Relaxed structures from a DFT study of one S atom on free-standing monolayer 1H-WSe2 with two Se vacancies, one in each face and as close as they can be

They can include metastable forms, forms that only their symmetry keeps from distorting, and reference structures, such as a clean host or a free molecule. Many lattices were held, and may come from another functional. Learned potentials proposed many of the starting structures, and made any amorphous part.

A sheet (1 S, 52 Se and 27 W atoms, net moment 2 μB), relaxed in r2SCAN+rVV10:
80
Lattice="14.869 8.5846 0 -14.869 8.5846 0 0 0 17" pbc="T T F"
Se -1.599 2.725 5.726
Se 1.597 2.725 5.725
Se -6.617 5.721 5.716
Se -3.293 5.685 5.712
Se -0.002 5.678 5.714
Se 3.29 5.684 5.713
Se 6.615 5.721 5.717
Se -11.712 8.595 5.718
Se -8.304 8.588 5.716
Se -4.96 8.58 5.719
Se -1.653 8.57 5.717
Se 1.65 8.57 5.718
Se 4.957 8.58 5.719
Se 8.302 8.587 5.717
Se 11.711 8.595 5.72
Se -9.929 11.433 5.712
Se -6.604 11.445 5.716
Se 6.601 11.445 5.716
Se 9.927 11.434 5.712
Se -3.281 11.468 5.714
Se -0.002 11.455 5.712
Se 3.278 11.468 5.714
Se -4.923 14.32 5.715
Se 4.921 14.321 5.714
Se -1.567 14.412 5.719
Se 1.565 14.412 5.718
W -0.001 3.749 7.376
W -3.284 3.768 7.37
W 3.281 3.767 7.371
W -1.647 6.646 7.374
W 1.644 6.646 7.375
W -8.286 6.678 7.373
W -4.95 6.661 7.373
W 4.947 6.661 7.374
W 8.283 6.678 7.373
W -13.475 9.376 7.367
W 13.474 9.378 7.368
W -9.979 9.535 7.374
W -6.627 9.533 7.374
W -3.3 9.546 7.373
W -0.002 9.537 7.373
W 3.297 9.546 7.374
W 6.624 9.533 7.374
W 9.977 9.536 7.374
W -8.265 12.392 7.373
W -4.941 12.409 7.373
W -1.623 12.442 7.372
W 1.62 12.442 7.371
W 4.938 12.41 7.373
W 8.263 12.392 7.373
W -3.249 15.286 7.372
W 3.246 15.286 7.371
W 0 15.541 7.366
Se -1.586 2.71 9.02
Se 1.583 2.708 9.019
Se -6.618 5.722 9.03
Se -3.294 5.685 9.033
Se -0.002 5.675 9.037
Se 3.291 5.684 9.033
Se 6.615 5.721 9.03
Se -11.716 8.594 9.025
Se -8.304 8.587 9.03
Se -4.96 8.58 9.028
Se -1.653 8.57 9.03
Se 1.649 8.571 9.031
Se 4.957 8.581 9.029
Se 8.302 8.587 9.031
Se 11.715 8.595 9.024
Se -9.93 11.432 9.033
Se -6.604 11.445 9.031
Se 6.601 11.446 9.03
Se 9.927 11.433 9.033
Se -3.28 11.469 9.031
Se -0.001 11.457 9.033
Se 3.277 11.47 9.031
Se -4.921 14.321 9.031
Se 4.919 14.322 9.03
Se -1.563 14.416 9.021
Se 1.562 14.416 9.021
S 0 2.389 11.288

A sheet (1 S, 52 Se and 27 W atoms), relaxed in r2SCAN+rVV10:
80
Lattice="14.869 8.5846 0 -14.869 8.5846 0 0 0 17" pbc="T T F"
Se -4.94 2.852 6.822
Se 4.937 2.851 6.823
Se -9.954 5.746 6.838
Se -6.618 5.725 6.818
Se -3.292 5.694 6.821
Se -0.001 5.677 6.839
Se 3.289 5.694 6.822
Se 6.615 5.724 6.818
Se 9.951 5.746 6.838
Se -8.294 8.587 6.822
Se -4.958 8.584 6.814
Se -1.65 8.577 6.818
Se 1.648 8.576 6.818
Se 4.955 8.584 6.814
Se 8.291 8.587 6.821
Se -6.605 11.453 6.817
Se -3.287 11.473 6.822
Se -0.001 11.466 6.822
Se 3.284 11.472 6.822
Se 6.602 11.453 6.818
Se -1.597 2.758 6.869
Se 1.594 2.758 6.869
Se -11.684 8.587 6.869
Se 11.681 8.587 6.869
Se -1.591 14.409 6.869
Se 1.59 14.409 6.869
W -6.606 3.814 8.477
W -3.29 3.787 8.492
W -0.001 3.772 8.524
W 3.287 3.786 8.493
W 6.603 3.813 8.478
W -11.603 6.699 8.524
W -8.276 6.68 8.483
W -4.952 6.668 8.473
W -1.651 6.663 8.483
W 1.648 6.663 8.483
W 4.95 6.669 8.474
W 8.272 6.68 8.483
W 11.601 6.698 8.524
W -9.948 9.539 8.493
W -6.618 9.539 8.474
W -3.301 9.546 8.474
W -0.002 9.543 8.478
W 3.299 9.546 8.473
W 6.616 9.539 8.473
W 9.944 9.539 8.492
W -4.948 12.409 8.483
W -1.636 12.428 8.493
W 1.633 12.428 8.493
W 4.946 12.409 8.483
W -1.522 0.878 8.572
W 1.52 0.878 8.572
W -0.001 15.412 8.572
Se -4.956 2.861 10.146
Se 4.953 2.86 10.146
Se -6.61 5.724 10.136
Se -3.304 5.711 10.142
Se 3.302 5.711 10.142
Se 6.608 5.724 10.137
Se -8.273 8.589 10.142
Se -4.958 8.584 10.13
Se -1.654 8.583 10.136
Se 1.652 8.583 10.136
Se 4.955 8.584 10.13
Se 8.27 8.589 10.141
Se -6.608 11.446 10.137
Se -0.002 11.448 10.147
Se 6.606 11.446 10.136
Se -3.296 11.453 10.141
Se 3.293 11.453 10.142
S -0.001 -0.001 10.169
Se -1.653 2.817 10.185
Se 1.651 2.817 10.186
Se -9.92 5.726 10.155
Se -0.001 5.716 10.155
Se 9.917 5.726 10.154
Se -11.605 8.606 10.186
Se 11.602 8.606 10.185
Se -1.616 14.33 10.185
Se 1.614 14.33 10.185
